* B at the Σ7 (111) twist grain boundary in fcc Cu, one solute atom per 1.16 nm²: r²SCAN (remark: only its sign was checked against measurements) Rice-Wang change in the work of separation per solute atom (negative if embrittling) (solute at its most stable site on either fracture surface) 0.25 eV, change in the work of separation per area (solute at its most stable site on either fracture surface) 0.03 J/m²
* Mn at the Σ13 (31-40)[0001] symmetric tilt grain boundary in hcp Ru, one solute atom per 0.83 nm²: r²SCAN (remark: only its sign was checked against measurements; the host has moments that may be an artifact) Rice-Wang change in the work of separation per solute atom (negative if embrittling) (solute left where the cleavage finds it) -0.46 eV, change in the work of separation per area (solute left where the cleavage finds it) -0.09 J/m²